Computed values

When Pb4S2SeTe (Pm) (+0.75% biaxial strain in the (100) plane) is calculated with rev-vdW-DF2, the volume is 30 Å³/atom.

We ran PBEsol on ordered W₀.₂Mo₀.₈ (I4/mmm, tetragonal) and found that its mean density of states in a window of roughly ±0.2 eV centred on E_F is 0.944 states/eV per atom.

We ran PET-MAD-S 1.6 (machine-learned potential) on 4H-Ge (P6₃/mmc, hexagonal) (+3% biaxial strain in the (10-10) plane, other dimensions held) and found that its strain energy per atom is 18.10 meV/atom and its avg. in-plane stress (+ = tension) is 3.894 GPa.

We ran PBEsol on GaBP₂ (P3m1, trigonal) (-1% biaxial strain in the (0001) plane) and found that its volume is 15 Å³/atom.

We ran PBEsol on SiGeO4 (I41md) (-2% uniaxial strain along [001]) and found that its lowest zone-center optical phonon frequency (negative if imaginary) is 177.1 cm⁻¹.

We ran MACE-MPA-0 (machine-learned potential) on corundum-type In₂O₃ and found that its total energy with respect to the Pbcn structure is -23.56 meV/atom.

When CdMnSe₂ (Pm, monoclinic) (+3% biaxial strain in the (100) plane) is calculated with LDA, the electron band mass is 0.13 m_0.

We ran PW91 on Hf2ZrNbO8 (Pmm2) and found that its calculated band gap is 0.0 eV.